NiFeBP [Pm], at 2 GPa
functional: LDA
DOS within ~0.2 eV of EF: 0.582 states/eV per atom

ZnCd6S7 [I-4m2], -3% biaxial strain in the (110) plane
functional: Stillinger-Weber (force field)
average volume per atom: 23.1 Å³ per atom

Zr2SrBaO6 [Amm2]
functional: PBEsol
electron effective mass m*: 0.53 m_0

Ga3LuO6 [R3]
functional: PBE
remark: doubtful
ΔHf: -2.24 eV per atom